Simulation summary

1. Sr2CoInO5 (#36): r2SCAN+U RMS atomic displacement (Sr, a axis, 298 K) 0.074 Å, √⟨u_b²⟩ of Sr at 298 K 0.079 Å, rms displacement of Sr along c at 298 K 0.099 Å, RMS atomic displacement (Co, a axis, 298 K) 0.091 Å, √⟨u_b²⟩ of Co at 298 K 0.095 Å, rms displacement of Co along c at 298 K 0.094 Å
2. GaTaO4 (#33): r²SCAN RMS atomic displacement (Ga, a axis, 298 K) 0.071 Å, √⟨u_b²⟩ of Ga at 298 K 0.068 Å, rms displacement of Ga along c at 298 K 0.061 Å, RMS atomic displacement (Ta, a axis, 298 K) 0.060 Å, √⟨u_b²⟩ of Ta at 298 K 0.058 Å, rms displacement of Ta along c at 298 K 0.057 Å
3. FeSeS (#14): r²SCAN RMS atomic displacement (S, a axis, 298 K) 0.060 Å, √⟨u_b²⟩ of S at 298 K 0.057 Å, rms displacement of S along c at 298 K 0.060 Å
4. Pb2OClF (#67): r²SCAN RMS atomic displacement (Cl, a axis, 298 K) 0.149 Å, √⟨u_b²⟩ of Cl at 298 K 0.176 Å, rms displacement of Cl along c at 298 K 0.143 Å, RMS atomic displacement (F, a axis, 298 K) 0.135 Å, √⟨u_b²⟩ of F at 298 K 0.149 Å, rms displacement of F along c at 298 K 0.119 Å
5. Lu3BiO3 (#12): r²SCAN RMS atomic displacement (Lu, a axis, 298 K) 0.077 Å, √⟨u_b²⟩ of Lu at 298 K 0.072 Å, rms displacement of Lu along c at 298 K 0.090 Å, RMS atomic displacement (Bi, a axis, 298 K) 0.079 Å, √⟨u_b²⟩ of Bi at 298 K 0.077 Å, rms displacement of Bi along c at 298 K 0.089 Å
6. BaCu2As2 (#139): r²SCAN rms displacement of Ba along c at 298 K 0.108 Å, rms vibrational amplitude of barium in a direction perpendicular to c at 298 K 0.097 Å, rms displacement of Cu along c at 298 K 0.119 Å, rms vibrational amplitude of copper in a direction perpendicular to c at 298 K 0.140 Å, rms displacement of As along c at 298 K 0.126 Å, rms vibrational amplitude of arsenic in a direction perpendicular to c at 298 K 0.110 Å
7. BaCuTe2O7 (#40): r²SCAN RMS atomic displacement (Ba, a axis, 298 K) 0.089 Å, √⟨u_b²⟩ of Ba at 298 K 0.092 Å, rms displacement of Ba along c at 298 K 0.080 Å, RMS atomic displacement (Cu, a axis, 298 K) 0.065 Å, √⟨u_b²⟩ of Cu at 298 K 0.097 Å, rms displacement of Cu along c at 298 K 0.068 Å
8. InHf2(PO4)3 (R-3c): r²SCAN rms displacement of In along c at 298 K 0.168 Å, rms vibrational amplitude of indium in a direction perpendicular to c at 298 K 0.236 Å, rms displacement of Hf along c at 298 K 0.062 Å, rms vibrational amplitude of hafnium in a direction perpendicular to c at 298 K 0.067 Å, rms displacement of P along c at 298 K 0.071 Å, rms vibrational amplitude of phosphorus in a direction perpendicular to c at 298 K 0.073 Å
9. Cs2Pb(NO3)2Cl2 (#141): r²SCAN rms displacement of Cl along c at 298 K 0.185 Å, rms vibrational amplitude of chlorine in a direction perpendicular to c at 298 K 0.178 Å, rms displacement of O along c at 298 K 0.180 Å, rms vibrational amplitude of oxygen in a direction perpendicular to c at 298 K 0.183 Å
10. Ba2Co(AsO4)2 (#2): r2SCAN+U RMS atomic displacement (Ba, a axis, 298 K) 0.108 Å, √⟨u_b²⟩ of Ba at 298 K 0.100 Å, rms displacement of Ba along c at 298 K 0.090 Å, RMS atomic displacement (Co, a axis, 298 K) 0.087 Å, √⟨u_b²⟩ of Co at 298 K 0.099 Å, rms displacement of Co along c at 298 K 0.092 Å
11. LaY3V4O16 (#21): r²SCAN RMS atomic displacement (La, a axis, 298 K) 0.060 Å, √⟨u_b²⟩ of La at 298 K 0.075 Å, rms displacement of La along c at 298 K 0.073 Å, RMS atomic displacement (Y, a axis, 298 K) 0.067 Å, √⟨u_b²⟩ of Y at 298 K 0.073 Å, rms displacement of Y along c at 298 K 0.074 Å
12. RbHSO4 (P21/c): r²SCAN RMS atomic displacement (Rb, a axis, 298 K) 0.154 Å, √⟨u_b²⟩ of Rb at 298 K 0.160 Å, rms displacement of Rb along c at 298 K 0.155 Å, RMS atomic displacement (H, a axis, 298 K) 0.189 Å, √⟨u_b²⟩ of H at 298 K 0.195 Å, rms displacement of H along c at 298 K 0.193 Å
13. SrTiGeO5 (#14): r²SCAN RMS atomic displacement (Sr, a axis, 298 K) 0.099 Å, √⟨u_b²⟩ of Sr at 298 K 0.070 Å, rms displacement of Sr along c at 298 K 0.121 Å, RMS atomic displacement (Ti, a axis, 298 K) 0.073 Å, √⟨u_b²⟩ of Ti at 298 K 0.068 Å, rms displacement of Ti along c at 298 K 0.068 Å
14. Mn2AlSi (I4/mmm): r²SCAN rms displacement of Mn along c at 298 K 0.076 Å, rms vibrational amplitude of manganese in a direction perpendicular to c at 298 K 0.068 Å, rms displacement of Al along c at 298 K 0.069 Å, rms vibrational amplitude of aluminum in a direction perpendicular to c at 298 K 0.072 Å, rms displacement of Si along c at 298 K 0.076 Å, rms vibrational amplitude of silicon in a direction perpendicular to c at 298 K 0.068 Å
15. Ba2TmInSe5 (#36): r2SCAN+rVV10 RMS atomic displacement (Ba, a axis, 298 K) 0.095 Å, √⟨u_b²⟩ of Ba at 298 K 0.112 Å, rms displacement of Ba along c at 298 K 0.113 Å, RMS atomic displacement (Tm, a axis, 298 K) 0.091 Å, √⟨u_b²⟩ of Tm at 298 K 0.101 Å, rms displacement of Tm along c at 298 K 0.099 Å
16. SrP2O6 (P21/c): r²SCAN RMS atomic displacement (Sr, a axis, 298 K) 0.104 Å, √⟨u_b²⟩ of Sr at 298 K 0.090 Å, rms displacement of Sr along c at 298 K 0.095 Å, RMS atomic displacement (P, a axis, 298 K) 0.084 Å, √⟨u_b²⟩ of P at 298 K 0.092 Å, rms displacement of P along c at 298 K 0.094 Å